{"formula": "Bi1 S1 Sb1 Te2", "sg": "#160", "case": "two-dimensional crystal, 3L", "xc": "PBE+D3(BJ)", "energy of cleavage [J/m2]": 0.46}
{"formula": "BiSbTe3", "sg": "R3m", "case": "sheet, 3 layers", "xc": "MACE-MPA-0+D3(BJ) (machine-learned potential)", "energy of cleavage [J/m2]": 0.50}
{"formula": "PbSnS2 (lead tin sulfide)", "sg": "#38", "case": "two-dimensional crystal, 3L", "xc": "rVV10", "energy of cleavage [J/m2]": 0.61}
{"formula": "Sb2 Se3", "sg": "#62", "case": "two-dimensional crystal, 2L", "xc": "PBE+D3(BJ)", "energy of cleavage [J/m2]": 0.56}
{"formula": "Pt1 Se1 Te1", "sg": "#156", "case": "two-dimensional crystal, 5L", "xc": "PBE+D3(BJ)", "energy of cleavage [J/m2]": 0.93}
{"formula": "Ga2 S1 Se1", "sg": "#164", "case": "two-dimensional crystal, 3L", "xc": "PBE+D3(BJ)", "energy of cleavage [J/m2]": 0.30}
{"formula": "Ge1 Sb2 Te4", "sg": "#160", "case": "two-dimensional crystal, 1 monolayer", "xc": "rev-vdW-DF2", "remark": "doubtful", "energy of cleavage [J/m2]": 0.39}
{"formula": "r-BN", "case": "two-dimensional crystal, 4L", "xc": "r²SCAN+rVV10", "energy of cleavage [J/m2]": 0.42}
{"formula": "Al2 As1 Sb1", "sg": "#99", "case": "two-dimensional crystal, 2L", "xc": "PBE+D3(BJ)", "energy of cleavage [J/m2]": 0.45}
{"formula": "1T-SnSSe", "case": "two-dimensional crystal, 1 monolayer", "xc": "PET-OMat-S+D3(BJ) (machine-learned potential)", "energy of cleavage [J/m2]": 0.33}
{"formula": "S1 Se3 Sn2", "sg": "#7", "case": "two-dimensional crystal, 2L", "xc": "PET-MAD-S 1.6+D3(BJ) (machine-learned potential)", "energy of cleavage [J/m2]": 0.32}
{"formula": "Ga2 Se1 Te1", "sg": "#160", "case": "two-dimensional crystal, 3L", "xc": "PBE+D3(BJ)", "energy of cleavage [J/m2]": 0.34}